First-principles data

ScHfAu2N in P3m1, No. 156; r2SCAN; formation energy from the elements: -1.08 eV atom⁻¹
LiDyO2 in Pnma, No. 62; r2SCAN+rVV10; formation energy from the elements: -3.24 eV atom⁻¹